Calculations on C segregated to the Σ75 (3 4̄ 0)/(2 1̄1 10) asymmetric grain boundary (52.2°) in fcc Ir (lowest arrangement found, 5.41 solute atoms per nm²) with RPBE (remark: not checked against measurements; the solute changed the boundary's structure) yield a segregation energy from its most stable site in bulk Ir (negative if bound) (mean per solute atom) of -1.58 eV.